Formula & Symmetry & Functional & r2SCAN high-frequency relative permittivity \\
\hline
trigonal BMoS$_3$ & P-3m1 & r2SCAN & 9.59 \\